Compound  Symmetry  System  Theory  Result
Co2RuPd  P21/m  -  PBEsol  density of states within about 0.2 eV of the Fermi level 1.140 states/eV per atom; spin polarisation near the Fermi level -29.65 %; largest spin moment on one atom 1.788 μB
S2As2O9  P21/c  at 1.5 GPa  HSE06+D3(BJ)  computed band gap 6.02 eV